Computed values

Crystal & Symmetry & Case & Method & Remark & Result \\
\hline
tetragonal ordered MgS$_{0.5}$Se$_{0.5}$ & #115 & As-for-Se substitution (AsSe), 1 of 8 replaced & mBJ & - & net spin moment of the cell 1 μB; largest spin moment on one atom 0.369 μB \\
rhombohedral Rh-Pt compound RhPt & #166 & Ni-for-Pt substitution (NiPt), 25% Ni-doped & r²SCAN & doubtful & net spin moment of the cell 2.426 μB \\
MgO & Fm-3m & Sb substituting for Mg, 1 in 16 & WC & - & net spin moment of the cell 0.952 μB; largest spin moment on one atom 0.290 μB \\
orthorhombic Mg$_3$Ti$_2$O$_7$ (magnesium titanium oxide) & #36 & vanadium-for-Ti substitution, 12.5% V-doped & GGA-PBEsol & - & net spin moment of the cell 1.001 μB; largest spin moment on one atom 0.873 μB \\
ferroelectric LiTaO$_3$ & #161 & Zn-for-Li substitution (ZnLi), 1 of 8 replaced & GGA-PBE & doubtful & net spin moment of the cell 0.228 μB; largest spin moment on one atom 0.054 μB \\
spinel ZnAl$_2$S$_4$ & - & neutral vacancy on the Zn sublattice (VZn), supercell size: 28 atoms & LDA & doubtful & net spin moment of the cell 0.405 μB; largest spin moment on one atom 0.046 μB \\
TiSiO4 & F-43m & Al substituting for Si, 1 in 4 & GGA-PBEsol & - & net spin moment of the cell 0.980 μB; largest spin moment on one atom 0.083 μB \\
InGa3Se2S2 & P3m1 & Cl substituting for S (next to 3 In), 1 in 8 & PBE+D3(BJ) & doubtful: the moment doesn't fit the electron count, so bands are partly filled on this k-mesh & net spin moment of the cell 0.670 μB; largest spin moment on one atom 0.044 μB \\
trigonal AlBN$_2$ & #156 & neutral vacancy on the N sublattice (VN) (next to 1 Al and 3 B), supercell size: 36 atoms & optB86b-vdW & doubtful & net spin moment of the cell 0.103 μB; largest spin moment on one atom 0.012 μB \\
α-NaH$_2$N & - & neutral Na interstitial (Na$_{i}$), supercell size: 32 atoms & r²SCAN & doubtful & net spin moment of the cell 0.255 μB; largest spin moment on one atom 0.007 μB \\
tetragonal LiSrN (lithium strontium nitride) & #131 & neutral N interstitial (N$_{i}$), supercell size: 24 atoms & GGA-PBE & - & net spin moment of the cell 1 μB; largest spin moment on one atom 0.150 μB \\
Ga5Al2As7 & Cm & neutral Ga vacancy (site 4 of 5), 42-atom cell & LDA & - & net spin moment of the cell 1 μB; largest spin moment on one atom 0.230 μB \\
trigonal HfSiC$_2$ & #156 & Al-for-Si substitution (AlSi) (site 3 of 3), 1 of 9 replaced & GGA-PBEsol & doubtful & net spin moment of the cell 0.500 μB; largest spin moment on one atom 0.038 μB \\
hexagonal tungsten bronze-type AlF$_3$ & - & Pb-for-Al substitution (PbAl) (site 1 of 2), 1 of 6 replaced & LDA & - & net spin moment of the cell 0.978 μB; largest spin moment on one atom 0.330 μB \\
K4ZnAs2 & R-3m & neutral As-on-Zn antisite, 28-atom cell & r²SCAN & - & net spin moment of the cell 1 μB; largest spin moment on one atom 0.174 μB \\
cubic spinel ZnIn$_2$O$_4$ & - & neutral F interstitial defect (F$_{i}$), supercell size: 28 atoms & GGA-PBEsol & doubtful & net spin moment of the cell 0.345 μB; largest spin moment on one atom 0.063 μB \\
trigonal Cd$_2$HgSeTe$_2$ & #156 & Mn-for-Cd substitution (MnCd) (next to 1 Se and 3 Te), 1 of 8 replaced & r²SCAN & doubtful: the moment doesn't fit the electron count, so bands are partly filled on this k-mesh & net spin moment of the cell 4.89 μB; largest spin moment on one atom 4.358 μB \\
monoclinic ordered WSe$_{1.25}$S$_{0.75}$ & #8 & Bi-for-Se substitution (BiSe) (site 3 of 5), 1 of 10 replaced & r2SCAN+rVV10 & doubtful: the moment doesn't fit the electron count, so bands are partly filled on this k-mesh & net spin moment of the cell 0.825 μB; largest spin moment on one atom 0.099 μB \\
CdHgSSe & R3m & neutral Hg vacancy, 28-atom cell & GGA-PBE & doubtful & net spin moment of the cell 0.444 μB; largest spin moment on one atom 0.039 μB \\
tarbuttite (HZn$_2$PO$_5$) & - & Cu-for-Zn substitution (CuZn) (site 1 of 2), 1 of 8 replaced & r2SCAN+rVV10 & - & net spin moment of the cell 1 μB; largest spin moment on one atom 0.712 μB \\
wurtzite GaN & P63mc & neutral N interstitial, 36-atom cell & PBE+D3 & - & net spin moment of the cell 1 μB; largest spin moment on one atom 0.557 μB \\
tetragonal BiCuSeO & #129 & Co-for-Cu substitution (CoCu), 1 of 8 replaced & GGA-PBEsol & doubtful: the moment doesn't fit the electron count, so bands are partly filled on this k-mesh & net spin moment of the cell 2.196 μB; largest spin moment on one atom 1.650 μB \\
monoclinic InGa$_3$AlN$_5$ (indium gallium aluminum nitride) & #8 & neutral vacancy on the Ga sublattice (VGa) (site 3 of 3), supercell size: 30 atoms & GGA-PBE & - & net spin moment of the cell 3 μB; largest spin moment on one atom 0.460 μB \\
rhombohedral ordered Ge$_{1.5}$Si$_{1.5}$N$_4$ & #166 & neutral vacancy on the Si sublattice (VSi), supercell size: 28 atoms & LDA & doubtful & net spin moment of the cell 0.005 μB; largest spin moment on one atom 0.001 μB \\
In$_2$Ga$_4$SeS$_5$ & - & Zn-for-Ga substitution (ZnGa) (site 1 of 4) in a sheet, 1 of 12 replaced & GGA-PBE & - & net spin moment of the cell 1 μB; largest spin moment on one atom 0.087 μB \\
Zn4SSeTe2 & P3m1 & B substituting for Zn (next to 1 S and 3 Te), 1 in 16 & PBE+D3(BJ) & doubtful & net spin moment of the cell 0.437 μB; largest spin moment on one atom 0.052 μB \\
trigonal InGaPAs & #156 & Ge-for-Ga substitution (GeGa) (next to 4 As), 1 of 9 replaced & GGA-PBEsol & doubtful & net spin moment of the cell 0.248 μB; largest spin moment on one atom 0.034 μB \\
cubic CaF$_2$ & - & O-for-F substitution (OF), 1 of 16 replaced & GGA-PBE & - & net spin moment of the cell 1 μB; largest spin moment on one atom 0.806 μB \\
monoclinic Li$_6$F$_5$Cl & #10 & O-for-F substitution (OF) (site 2 of 3), 1 of 10 replaced & GGA-PBE & doubtful & net spin moment of the cell 0.999 μB \\
monoclinic ordered Sn$_{0.5}$Si$_{2.5}$N$_4$ & #6 & neutral vacancy on the Si sublattice (VSi) (site 4 of 5), supercell size: 28 atoms & r²SCAN & doubtful: the cell, or its vacuum, may be too small for this result & net spin moment of the cell 2 μB; largest spin moment on one atom 0.497 μB \\
InGaAs2 & P3m1 & neutral As-on-In antisite, 36-atom cell & PBE+D3 & doubtful & net spin moment of the cell 0.002 μB \\
tetragonal PbTe (lead telluride) & #139 & neutral vacancy on the Pb sublattice (VPb), (001)-oriented, in-plane biaxial strain of +1%, supercell size 32 atoms & r2SCAN+rVV10 & doubtful: the moment doesn't fit the electron count, so bands are partly filled on this k-mesh & net spin moment of the cell 0.761 μB; largest spin moment on one atom 0.095 μB \\